Computed values

Task: estimate the DFT-r2SCAN result for the Ti_Zr defect (9-fold site) in Ni2Zr2Si3 (P21/m, monoclinic) (1/8 substitution).
Answer: cell parameter a 3.852 angstrom, cell length b 6.386 angstrom, lattice parameter c 8.490 angstrom, average distance from the dopant site to its 9 nearest neighbors 2.834 angstrom and volumetric strain based on volume per atom -0.871 %

Task: estimate the DFT-PBEsol result for a (010) slab of Mo3W2Nb (Cmmm, orthorhombic) (film 19.0 angstroms in thickness).
Answer: surface energy 4.20 J m⁻²

Q: What does DFT-PBEsol give for a vanadium atom occupying a gallium lattice site in rhombohedral perovskite lanthanum gallate (1/8 substitution)?
A: The total spin moment per cell is 2 μ_B and the largest local magnetic moment (spin contribution) is 1.482 μ_B.

Task: estimate the HISS result for BiRhS2 (R-3m, rhombohedral).
Answer: C33 244.5 GPa, C44 9.41 GPa and Poisson's ratio (Voigt–Reuss–Hill average) 0.376

Task: estimate the DFT-r2SCAN result for iron dinitride (Pnnm, orthorhombic) (remark: doubtful: it relaxed to a cell whose proportions differ from the given one's by over 8%).
Answer: DOS near E_F (about ±0.4 eV) 0.276 states/eV per atom, spin polarization near E_F -34.42 %, G_VRH 154.4 GPa, Young's modulus E in the Hill approximation 376.0 GPa, largest local magnetic moment (spin contribution) 1.739 μ_B and Poisson's ratio (Voigt–Reuss–Hill average) 0.218

Task: estimate the DFT-r2SCAN result for a (010) slab of La2LiO3H (Immm, orthorhombic) (film 5.6 angstroms in thickness).
Answer: VBM depth below vacuum 3.62 eV

Task: estimate the DFT-HSE06 result for Al substituting for Cu (site 2 of 2) in CuTa2O6 (Immm) (1 in 4) (remark: doubtful: it includes the strain energy of another functional's geometry).
Answer: substitutional energy -3.65 eV

Q: What does DFT-HSE06 give for a (010) slab of GaNiAg2F8 (Cmmm, orthorhombic) (film 7.4 angstroms in thickness)?
A: The VBM depth below vacuum is 8.12 eV.